compound & system & functional & remark & stiffness matrix element C44 [GPa] & stiffness matrix element C55 [GPa] & stiffness matrix element C66 [GPa] \\
\hline
polar orthorhombic (Pca21) HfO2 with Gd on 12.5% of the cation sites and compensating vacancies on 3.12% of the O sites & stress-free, one quasi-random Hf28Gd4O62 cell, single domain, axis 1 the long one and 3 along the polarization as counted from fluorite & LDA & not checked against measurements & 76 & 65 & 105 \\
orthorhombic Pca21 HfO$_{2}$ in which Y atoms clustered next to one another take 12.5% of the metal sites and 3.12% of the O atoms are removed to balance the charge & fully relaxed Hf$_{28}$Y$_{4}$O$_{62}$ supercell, single-domain, x_1 along the long axis and x_3 along P, with P referenced to fluorite & LDA & not checked against measurements & 78 & 71 & 104 \\
polar orthorhombic (Pca21) HfO2 with Nd on 12.5% of the cation sites and compensating vacancies on 3.12% of the O sites & stress-free, one quasi-random Hf28Nd4O62 cell, single domain, axis 1 the long one and 3 along the polarization as counted from fluorite & r2SCAN+rVV10 & not checked against measurements; the polar phase is strongly distorted & 78 & 66 & 87 \\
polar orthorhombic ZrO$_{2}$ with Ge substituting for 6.25% of the cations & coherently strained (001) film, -1% biaxial, disorder represented by one Zr$_{30}$Ge$_{2}$O$_{64}$ quasirandom cell, single ferroelectric domain, 1-axis long, 3-axis parallel to the fluorite-referenced polarization & r2SCAN+rVV10 & not checked against measurements & 83 & 75 & 117 \\
HfO$_{2}$ (polar orthorhombic, Pca2_1) co-doped with Y on 12.5% and Ce on 6.25% of cation sites, with charge-compensating vacancies on 3.12% of the O sublattice & fully relaxed, one Hf$_{26}$Y$_{4}$Ce$_{2}$O$_{62}$ special quasirandom structure (SQS), single-domain, x_1 along the long axis and x_3 along P, with P referenced to fluorite & r2SCAN+rVV10 & not checked against measurements; the polar phase is strongly distorted & 71 & 64 & 72 \\
polar orthorhombic HfO$_{2}$ (space group 29) with cation-site La at 18.8% and compensating O vacancies on 4.69% of the O sublattice & fully relaxed, one Hf$_{26}$La$_{6}$O$_{61}$ special quasirandom structure (SQS), single-domain, x_1 along the long axis and x_3 along P, with P referenced to fluorite & PBEsol & not checked against measurements; the polar phase is strongly distorted & 74 & 66 & 68 \\
polar orthorhombic Pca21 phase of ZrO$_{2}$ in which yttrium replaces 12.5% of the cations, filling consecutive cation planes normal to c one at a time, and 3.12% of the oxygen atoms are removed for charge balance & fully relaxed Zr$_{28}$Y$_{4}$O$_{62}$ supercell, single-domain, x_1 along the long axis and x_3 along P, with P referenced to fluorite & r2SCAN & not checked against measurements; the polar phase is strongly distorted & 62 & 58 & 76 \\
Pca2₁ Hf$_{0.5}$Zr$_{0.5}$O$_{2}$ with Ge on 3.12% and Ti on 3.12% of the cation sites & fully relaxed, one Hf$_{15}$Zr$_{15}$GeTiO$_{64}$ special quasirandom structure (SQS), single-domain, x_1 along the long axis and x_3 along P, with P referenced to fluorite & PBEsol & not checked against measurements & 80 & 74 & 115 \\
polar orthorhombic (Pca21) ZrO2 with Ga on 6.25% of the cation sites and compensating vacancies on 1.56% of the O sites & (001) film at +3% biaxial strain, one quasi-random Zr30Ga2O63 cell, single domain, axis 1 the long one and 3 along the polarization as counted from fluorite & r2SCAN+rVV10 & not checked against measurements; the polar phase is strongly distorted & 67 & 20 & 61 \\
Y-doped, O-deficient Pca2_1 HfO$_{2}$ with Y on 6.25% of cation sites and O vacancies on 1.56% (charge-compensating) plus 3.12% (uncompensated) of the O sites & fully relaxed, one Hf$_{30}$Y$_{2}$O$_{61}$ special quasirandom structure (SQS), single-domain, x_1 along the long axis and x_3 along P, with P referenced to fluorite & LDA & not checked against measurements; an electronic state is unsure & 90 & 90 & 127 \\
O-deficient orthorhombic Pca2_1 Hf$_{0.75}$Zr$_{0.25}$O$_{2}$ with uncompensated vacancies on 3.12% of the O sites & fully relaxed, one Hf$_{24}$Zr$_{8}$O$_{62}$ special quasirandom structure (SQS), single-domain, x_1 along the long axis and x_3 along P, with P referenced to fluorite & r2SCAN+rVV10 & not checked against measurements & 95 & 95 & 137 \\
FE o-phase HfO$_{2}$ (Pca2_1) containing substitutional Al (12.5% of cations, filling adjacent bc cation planes in turn) and compensating O vacancies (3.12% of O sites) & fully relaxed Hf$_{28}$Al$_{4}$O$_{62}$ supercell, single-domain, x_1 along the long axis and x_3 along P, with P referenced to fluorite & PBEsol & not checked against measurements & 82 & 46 & 91 \\
polar orthorhombic ZrO$_{2}$ with Ti substituting for 12.5% of the cations & fully relaxed, one Zr$_{28}$Ti$_{4}$O$_{64}$ special quasirandom structure (SQS), single-domain, x_1 along the long axis and x_3 along P, with P referenced to fluorite & LDA & not checked against measurements & 81 & 84 & 125 \\
polar orthorhombic ZrO$_{2}$ (space group 29) with cation-site Lu at 6.25% and compensating O vacancies on 1.56% of the O sublattice & coherently strained (001) film, -2% biaxial, disorder represented by one Zr$_{30}$Lu$_{2}$O$_{63}$ quasirandom cell, single ferroelectric domain, 1-axis long, 3-axis parallel to the fluorite-referenced polarization & LDA & not checked against measurements & 81 & 89 & 130 \\
polar orthorhombic Hf$_{0.5}$Zr$_{0.5}$O$_{2}$ (space group 29) with cation-site Ga at 12.5% and compensating O vacancies on 3.12% of the O sublattice & fully relaxed, one Hf$_{14}$Zr$_{14}$Ga$_{4}$O$_{62}$ special quasirandom structure (SQS), single-domain, x_1 along the long axis and x_3 along P, with P referenced to fluorite & PBEsol & not checked against measurements & 67 & 52 & 80 \\
Pca2₁ HfO$_{2}$ with La on 6.25% and Nb on 6.25% of the cation sites & fully relaxed, one Hf$_{28}$La$_{2}$Nb$_{2}$O$_{64}$ special quasirandom structure (SQS), single-domain, x_1 along the long axis and x_3 along P, with P referenced to fluorite & HSE06 & not checked against measurements & 91 & 78 & 120 \\
polar orthorhombic HfO$_{2}$ (space group 29) with cation-site Mg at 3.12% and compensating O vacancies on 1.56% of the O sublattice & coherently strained (111) film, +3% biaxial, disorder represented by one Hf$_{31}$MgO$_{63}$ quasirandom cell, single ferroelectric domain, 1-axis long, 3-axis parallel to the fluorite-referenced polarization & PBEsol & not checked against measurements & 66 & 37 & 84 \\
Pca2₁ HfO$_{2}$ with Lu on 6.25% and Nb on 6.25% of the cation sites & fully relaxed, one Hf$_{28}$Lu$_{2}$Nb$_{2}$O$_{64}$ special quasirandom structure (SQS), single-domain, x_1 along the long axis and x_3 along P, with P referenced to fluorite & r2SCAN+rVV10 & not checked against measurements & 95 & 96 & 137 \\
polar orthorhombic Hf$_{0.5}$Zr$_{0.5}$O$_{2}$ (space group 29) with cation-site Al at 6.25% and compensating O vacancies on 1.56% of the O sublattice & fully relaxed, one Hf$_{15}$Zr$_{15}$Al$_{2}$O$_{63}$ special quasirandom structure (SQS), single-domain, x_1 along the long axis and x_3 along P, with P referenced to fluorite & HSE06 & not checked against measurements & 75 & 54 & 96 \\
polar orthorhombic (Pca21) ZrO2 with Ce on 12.5% of the cation sites & (001) film at +2% biaxial strain, one quasi-random Zr28Ce4O64 cell, single domain, axis 1 the long one and 3 along the polarization as counted from fluorite & LDA & not checked against measurements & 77 & 70 & 96 \\
ferroelectric orthorhombic phase of HfO$_{2}$ with 50% Zr on cation sites, the dopants filling neighbouring cation layers perpendicular to [100] one after another & fully relaxed Hf$_{16}$Zr$_{16}$O$_{64}$ supercell, single-domain, x_1 along the long axis and x_3 along P, with P referenced to fluorite & LDA & not checked against measurements & 92 & 99 & 138 \\
polar orthorhombic Hf$_{0.5}$Zr$_{0.5}$O$_{2}$ with Ge substituting for 9.38% of the cations & fully relaxed, one Zr$_{15}$Hf$_{14}$Ge$_{3}$O$_{64}$ special quasirandom structure (SQS), single-domain, x_1 along the long axis and x_3 along P, with P referenced to fluorite & HSE06 & not checked against measurements; the polar phase is strongly distorted & 78 & 20 & 89 \\
HfO$_{2}$ (polar orthorhombic, Pca2_1) co-doped with Al on 6.25% and Si on 3.12% of cation sites, with charge-compensating vacancies on 1.56% of the O sublattice & fully relaxed, one Hf$_{29}$Al$_{2}$SiO$_{63}$ special quasirandom structure (SQS), single-domain, x_1 along the long axis and x_3 along P, with P referenced to fluorite & r2SCAN & not checked against measurements & 75 & 17 & 86 \\
Sc-doped, O-deficient Pca2_1 HfO$_{2}$ with Sc on 6.25% of cation sites and O vacancies on 1.56% (charge-compensating) plus 1.56% (uncompensated) of the O sites & fully relaxed, one Hf$_{30}$Sc$_{2}$O$_{62}$ special quasirandom structure (SQS), single-domain, x_1 along the long axis and x_3 along P, with P referenced to fluorite & LDA & not checked against measurements & 88 & 93 & 128 \\
polar orthorhombic ZrO$_{2}$ with Ce substituting for 12.5% of the cations & fully relaxed, one Zr$_{28}$Ce$_{4}$O$_{64}$ special quasirandom structure (SQS), single-domain, x_1 along the long axis and x_3 along P, with P referenced to fluorite & r2SCAN+rVV10 & not checked against measurements & 81 & 78 & 111 \\
polar orthorhombic (Pca21) Hf0.5Zr0.5O2 with Ga on 12.5% of the cation sites and compensating vacancies on 3.12% of the O sites & (001) film at 0% biaxial strain, one quasi-random Hf14Zr14Ga4O62 cell, single domain, axis 1 the long one and 3 along the polarization as counted from fluorite & r2SCAN+rVV10 & not checked against measurements & 73 & 58 & 84 \\
polar orthorhombic (Pca21) Hf0.5Zr0.5O2 with Al on 6.25% of the cation sites and compensating vacancies on 1.56% of the O sites & (001) film at +1% biaxial strain, one quasi-random Hf15Zr15Al2O63 cell, single domain, axis 1 the long one and 3 along the polarization as counted from fluorite & PBEsol & not checked against measurements & 66 & 50 & 86 \\
polar orthorhombic ZrO$_{2}$ (space group 29) with cation-site Sr at 3.12% and compensating O vacancies on 1.56% of the O sublattice & coherently strained (111) film, -3% biaxial, disorder represented by one Zr$_{31}$SrO$_{63}$ quasirandom cell, single ferroelectric domain, 1-axis long, 3-axis parallel to the fluorite-referenced polarization & LDA & not checked against measurements & 85 & 93 & 122 \\
Pca2₁ HfO$_{2}$ with In on 12.5% and Nb on 12.5% of the cation sites & fully relaxed, one Hf$_{24}$In$_{4}$Nb$_{4}$O$_{64}$ special quasirandom structure (SQS), single-domain, x_1 along the long axis and x_3 along P, with P referenced to fluorite & r2SCAN+rVV10 & not checked against measurements & 91 & 87 & 128 \\
polar o-phase of ZrO$_{2}$ (Pca2₁) & biaxially strained (-3%) (111) film, monodomain state, direction 1 the long axis and direction 3 the polar axis, with P measured from fluorite & PBEsol & not checked against measurements & 85 & 96 & 133 \\
polar orthorhombic HfO$_{2}$ (space group 29) with cation-site Ca at 3.12% and compensating O vacancies on 1.56% of the O sublattice & coherently strained (111) film, +2% biaxial, disorder represented by one Hf$_{31}$CaO$_{63}$ quasirandom cell, single ferroelectric domain, 1-axis long, 3-axis parallel to the fluorite-referenced polarization & r2SCAN+rVV10 & not checked against measurements & 84 & 70 & 109 \\
polar orthorhombic (Pca21) Hf0.5Zr0.5O2 with Y on 6.25% of the cation sites and compensating vacancies on 1.56% of the O sites & (111) film at -1% biaxial strain, one quasi-random Hf15Zr15Y2O63 cell, single domain, axis 1 the long one and 3 along the polarization as counted from fluorite & LDA & not checked against measurements & 86 & 89 & 125 \\